According to r2SCAN+rVV10, the band of the bend of NH bonded to two Si (2 modes per cell) at the reacting site before the step N-H* + SiCl4 → N-SiCl3* + HCl on β-Si3N4(0001) surface terminated with 6.0 NH2 and 6.0 NH per nm² (1.5 nm² per periodic cell) (remark: such values missed their lab check in r2SCAN+rVV10) has a harmonic wavenumber of the band's lowest mode of 1206 cm-1, a harmonic wavenumber of the band's highest mode of 1220 cm-1, a harmonic wavenumber (as seen by a field normal to the surface) of 1220 cm-1 and a harmonic wavenumber (as seen by a field parallel to the surface) of 1210 cm-1.